First-principles data

crystal & space group & system & method & remark & result & expt. \\
\hline
HfZr$_{3}$C$_{4}$ & Pm$\bar{3}$m, cubic & at the lattice parameters of HfNb$_{3}$C$_{4}$ & HSE06 & - & DOS near E$_{F}$ (about ±0.2 eV) 0.079 states/eV per atom & - \\
TlInSeCl6 & I-4 & on the lattice of TlInSeBr6 & GGA-PBEsol & without LO-TO splitting & highest optical phonon frequency at Γ 272 cm-1 & - \\
Ca2CdAl7 & P4mm & - & GGA-PBEsol & - & mean atomic volume 21 Å³/atom & - \\
CV2 & P-3m1 & +1.2% uniaxial strain along [11-20] & HSE06 & - & calculated energy gap 0.0 eV & unstrained VC0.5 (alloy, orthorhombic, Pbcn): band gap = 0 eV (a metal, no gap) \\
CsBe$_{4}$P$_{3}$ & P4/mmm, tetragonal & +2% uniaxial strain parallel to [100] & GGA-PBEsol & - & ΔE vs. the undeformed cell 2.860 meV per atom; uniaxial stress σ (positive in tension) 2.762 GPa & - \\
HfTaAlC & P$\bar{6}$m2, hexagonal & at the lattice parameters of TiTaAlC & GGA-PBEsol & - & intrinsic resistivity at 300 K 21 μΩ·cm & - \\
Cu$_{2}$HgZrSe$_{2}$Te$_{2}$ & Fmm2, orthorhombic & (100) biaxial strain, ε = -1% & LDA & - & ΔE vs. the undeformed cell 1.387 meV per atom; average of the two in-plane principal stresses (tension taken as positive) -0.849 GPa & - \\
rock-salt SnAs & Fm-3m & - & GGA-PBEsol & - & a-axis length 5.716 angstrom; density 6.888 g/cm3; ⟨d$_{NN}$⟩ 2.858 angstrom; minimum first-shell distance around As 2.858 angstrom; longest center-to-vertex distance in the As coordination polyhedron 2.858 angstrom & a = 5.7 Å (rock salt) \\
Sc$_{3}$Zn$_{2}$Sn & P4/mmm, tetragonal & - & GGA-PBEsol & - & compression modulus 80 GPa & - \\
FePt2Ni & C2/m & - & GGA-PBEsol & - & mean atomic volume 13 Å³/atom & - \\
K$_{3}$RbAg$_{2}$Bi$_{2}$ & Pm, monoclinic & - & HSE06 & - & average K-site bond length (15 nearest neighbors) 4.026 angstrom & - \\
zinc-blende MgTe & - & +4.5% [001]/[110] shear strain & r²SCAN50 & - & calculated direct band gap 5.352 eV & unstrained MgTe (zincblende, F-43m): band gap = 3.4 eV (direct, low temperature) \\